Calculated properties

At the DFT (r2SCAN) level, orthorhombic GaAu2Sr (Pnma) shows a product of resistivity and electron mean free path along the least favourable axis of 59.9 ×10⁻¹⁶ Ω m².

At the DFT (r2SCAN) level, Rb2CaThO4 (P2/m) shows an oxygen 2p occupation number per atom of 5.0 and a centroid of the occupied O 2p PDOS (E_VBM = 0) of -1.46 eV.